{"formula": "Rb₂PdO₂", "sg": "Cmc2₁", "case": "(010) surface, 11.2 Å thick film", "xc": "WC", "ionization energy [eV]": 1.5}
{"formula": "α-thorium tetrachloride", "case": "(100) surface, 6.4 Å thick film", "xc": "hybrid DFT (HSE06)", "remark": "doubtful: the cells may differ in a second way, such as a distortion that only some of them made, so their differences needn't come from the stated change", "calculated energy gap [eV]": 5.9}
{"formula": "Ga₃NPAs", "sg": "Imm2", "case": "(010) surface, 5.5 Å thick film", "xc": "AM05", "ionization energy [eV]": 4.6}
{"formula": "Ti4AlCN2", "sg": "P63/mmc", "xc": "optB88-vdW", "density of electronic states g(E) within roughly 0.4 eV on either side of the Fermi level [states/eV per atom]": 0.427}
{"formula": "Mg₂Au₃Bi", "sg": "P4/mmm", "case": "(110) surface, 7.1 Å thick film", "xc": "HSE12s", "remark": "doubtful: it includes the strain energy of another functional's geometry", "surface energy per unit area [J/m2]": 0.6}
{"formula": "Tl2TcFCl5", "sg": "I4mm", "xc": "DFT (PBEsol)", "average volume per atom [A^3/atom]": 24}
{"formula": "1T-VTe2", "sg": "P-3m1", "xc": "BEEF-vdW", "density of electronic states g(E) within roughly 0.4 eV on either side of the Fermi level [states/eV per atom]": 0.845, "spin polarization near the Fermi level [%]": 62.74, "maximum site-projected spin moment [μ_B]": 1.353}
{"formula": "YNb₂Pd₉", "sg": "I4/mmm", "case": "Zn dopant on a Pd site (Zn_Pd) (site 1 of 4), 1-in-18 replacement", "xc": "DFT (PBEsol)", "density of electronic states g(E) within roughly 0.4 eV on either side of the Fermi level [states/eV per atom]": 0.451}
{"formula": "platinum", "sg": "I4/mmm", "case": "(110) surface, 16.6 Å thick film", "xc": "DFT-LDA", "density of electronic states g(E) within roughly 0.2 eV on either side of the Fermi level [states/eV per atom]": 1.223}
{"formula": "TiMnRhGe", "sg": "F4̄3m", "case": "(110) surface, 8.4 Å thick film", "xc": "PBEsol+SOC", "maximum site-projected spin moment [μ_B]": 2.721, "magnitude of the largest atomic orbital magnetic moment [μ_B]": 0.031}
{"formula": "thoreaulite (Ta₂SnO₆)", "case": "vanadium dopant on a Ta site, 1-in-8 replacement", "xc": "hybrid DFT (HSE06)", "lattice constant a [Å]": 17.16, "b-axis length [Å]": 4.840, "lattice parameter c [Å]": 5.555, "⟨dNN⟩ (dopant site, 6-fold coordination) [Å]": 1.933, "relative variation of the volume per atom [%]": -1.389}
{"formula": "La₂Ru₃Ni", "sg": "R3̄m", "xc": "DFT (PBEsol)", "average volume per atom [A^3/atom]": 18}
{"formula": "Ru2Al3", "sg": "I4/mmm", "xc": "PBEsol+DMFT", "highest long-lived on-site d-electron moment in the paramagnetic (PM) phase [μ_B]": 0.023, "largest instantaneous d-electron local moment [μ_B]": 1.364, "effective mass enhancement": 1.080}
{"formula": "Ta₄Nb₃WIr₂", "sg": "Amm2", "xc": "DFT (PBEsol)", "remark": "doubtful: it relaxed to a cell whose proportions differ from the given one's by over 8%", "density of electronic states g(E) within roughly 0.4 eV on either side of the Fermi level [states/eV per atom]": 0.625, "maximum zone-centre vibrational frequency of the computational cell [cm^-1]": 257.2, "Ta₂W₂Ir–Ta₂Nb₂Ir mixing energy (I4/mmm endmembers as reference) [meV/atom]": -17.16}
{"formula": "SrZn3Ga9", "sg": "C2/m", "case": "Si substituting for Ga (site 1 of 5), 5.56% Si", "xc": "DFT (r2SCAN)", "density of electronic states g(E) within roughly 0.4 eV on either side of the Fermi level [states/eV per atom]": 0.315}
{"formula": "RbAuCdS₂", "sg": "Pcca", "case": "(001) surface, 13.9 Å thick film", "xc": "DFT (r2SCAN)", "surface energy per unit area [J/m2]": 0.6}
{"formula": "AgBi₂S₃F", "sg": "P2₁/m", "case": "(010) surface, 7.9 Å thick film", "xc": "hybrid DFT (HSE06)", "ionization energy [eV]": 5.8}
{"formula": "Ca2Pd3Bi", "sg": "R-3m", "case": "neutral H interstitial, 24-atom cell", "xc": "DFT (PBEsol)", "density of electronic states g(E) within roughly 0.4 eV on either side of the Fermi level [states/eV per atom]": 0.440}
{"formula": "Pt₇Cu", "sg": "Fm3̄m", "case": "Mg dopant on a Cu site (Mg_Cu), 1-in-4 replacement", "xc": "LDA+SOC", "remark": "doubtful", "substitutional energy [eV]": -2.1}
{"formula": "Pt₅Ag₆", "sg": "Cm", "xc": "hybrid DFT (HSE06)", "density of electronic states g(E) within roughly 0.4 eV on either side of the Fermi level [states/eV per atom]": 0.354}
{"formula": "CaTi2O4-type magnesium aluminate", "case": "Ag dopant on an Al site (Ag_Al), 1-in-12 replacement", "xc": "hybrid DFT (HSE06)", "lattice constant a [Å]": 2.815, "b-axis length [Å]": 9.265, "lattice parameter c [Å]": 9.370, "⟨dNN⟩ (dopant site, 6-fold coordination) [Å]": 2.091, "relative variation of the volume per atom [%]": 2.829}
{"formula": "Hf₂VC₃", "sg": "I4/mmm", "case": "P dopant on a C site (P_C) (next to 2 Hf and 4 V), 1-in-15 replacement", "xc": "MVS", "density of electronic states g(E) within roughly 0.4 eV on either side of the Fermi level [states/eV per atom]": 0.290}
{"formula": "GaAlSe₃", "sg": "R3c", "case": "(112̄0) surface, 12.9 Å thick film", "xc": "DFT (PBEsol)", "remark": "doubtful: the cells may differ in a second way, such as a distortion that only some of them made, so their differences needn't come from the stated change", "EA [eV]": 5.0}
{"formula": "ordered Hf₁.₅Zr₀.₅C", "sg": "R3̄m", "case": "Nb dopant on a Hf site (Nb_Hf), 1-in-12 replacement", "xc": "DFT (r2SCAN)", "substitutional energy [eV]": 0.4}
{"formula": "Cs₂AuCdO", "sg": "P2₁/m", "case": "(010) surface, 7.3 Å thick film", "xc": "hybrid DFT (HSE06)", "remark": "doubtful: it includes the strain energy of another functional's geometry", "surface energy per unit area [J/m2]": 0.2}
{"formula": "Sr₂CrN₃", "sg": "P1̄", "case": "(001) surface, 6.0 Å thick film", "xc": "r2SCAN+rVV10", "EA [eV]": 1.8}
{"formula": "MgVGe", "sg": "P4/nmm", "case": "(100) surface, 7.6 Å thick film", "xc": "DFT (PBEsol)", "surface energy per unit area [J/m2]": 1.6}
{"formula": "Hf4NbC5", "sg": "I4/m", "case": "(100) surface, 3.6 Å film", "xc": "hybrid DFT (HSE06)", "calculated energy gap [eV]": 0.0}
{"formula": "TiNb2Ga2", "case": "(100) film, about 14 Å thick (on the ordered crystal's own axes)", "xc": "DFT (PBEsol)", "remark": "doubtful: the cells may be in different spin or electronic states, so their differences needn't come from the stated change", "work function [eV]": 4.0}
{"formula": "CsGdTe₄", "sg": "P4/nbm", "case": "neutral Gd vacancy (V_Gd), cell size N_atoms = 24", "xc": "DFT (PBEsol)", "average nearest-neighbor outward relaxation at the defect site [Å]": -0.015, "maximum change in position of a host atom [Å]": 0.107}
{"formula": "La2Sb", "sg": "P4/nmm", "case": "neutral La vacancy (5-fold site), 24-atom cell", "xc": "mTASK", "remark": "doubtful: the run may have ended in a false, metastable or unconverged electronic or spin state", "density of electronic states g(E) within roughly 0.4 eV on either side of the Fermi level [states/eV per atom]": 0.726}
{"formula": "Pt₅Ni₃", "sg": "P4/mmm", "case": "Cu dopant on a Ni site (Cu_Ni) (site 2 of 2), Cu doping level: 8.33%", "xc": "DFT (PBEsol)", "density of electronic states g(E) within roughly 0.4 eV on either side of the Fermi level [states/eV per atom]": 1.415, "spin polarization near the Fermi level [%]": -28.87, "total spin magnetic moment of the cell [μ_B]": 13.14, "maximum site-projected spin moment [μ_B]": 0.790}